When the ordered Sn0.25Ge0.75 (11-20) surface (R3m) (H-terminated 6.4 Å slab) is calculated with r²SCAN, the E_vac − E_VBM is 4.8 eV.

We ran HSE06@PBE on the HfSnO4 (100) surface (Cmmm) (13.7 Å thick film) and found that its E_vac − E_VBM is 8.7 eV.

When the NaMgAs (001) surface (P4/nmm) (7.2 Å thick film) is calculated with PBEsol, the E_vac − E_VBM is 3.0 eV.

When an ultrathin sheet of Zn2PBr (R3m) (2 ML) is calculated with rVV10, the E_vac − E_VBM is 4.3 eV.